First-principles data

reaction MoH(Cp)* → MoH* + (Cp)* on Mo(110)
functional: harmonic transition-state theory on rev-vdW-DF2
remark: this method missed its lab check on barriers
log10 k_fwd (s⁻¹) at 200 °C: 8.4
log10 k_fwd (s⁻¹) at 300 °C: 9.2
log10 k_fwd (s⁻¹) at 400 °C: 9.8
log10 of the site-normalized backward rate constant in s⁻¹ at unit coverages, 300 °C: 11.0

reaction Ir(MeCp)* → Ir(cyclo[C(CH2)CHCHCHCH])* + H* on Ir(111)
functional: harmonic transition-state theory on optB88-vdW//rev-vdW-DF2
remark: the same calculation in rev-vdW-DF2 missed its lab check on barriers; the barrier may be too low, as DFT didn't follow the whole path
log10 k_fwd (s⁻¹) at 200 °C: 3.2
log10 k_fwd (s⁻¹) at 300 °C: 4.8
log10 k_fwd (s⁻¹) at 400 °C: 5.9
log10 of the site-normalized backward rate constant in s⁻¹ at unit coverages, 300 °C: 6.3

reaction CHCHCO* + O* → CCHCO* + OH* on the Ru(0001) surface
functional: harmonic transition-state theory on RPBE//rev-vdW-DF2
log10 of the site-normalized forward rate constant in s⁻¹ at unit coverages, 200 °C: -1.9
log10 of the site-normalized forward rate constant in s⁻¹ at unit coverages, 300 °C: 0.8
log10 of the site-normalized forward rate constant in s⁻¹ at unit coverages, 400 °C: 2.7
log10 of the site-normalized backward rate constant in s⁻¹ at unit coverages, 300 °C: 4.8

reaction Rh(hfac)(CO)2* → Rh(CF3C(O)CC(CF3)O)(CO)2* + H* on Rh(211), hfac: hexafluoroacetylacetonate
functional: harmonic transition-state theory on optB88-vdW//rev-vdW-DF2
remark: the same calculation in rev-vdW-DF2 missed its lab check on barriers
log10 k_fwd (s⁻¹) at 200 °C: -0.1
log10 k_fwd (s⁻¹) at 300 °C: 2.2
log10 k_fwd (s⁻¹) at 400 °C: 3.8
log10 of the site-normalized backward rate constant in s⁻¹ at unit coverages, 300 °C: 0.6
reactive sticking coefficient at 300 °C (log10): 0.0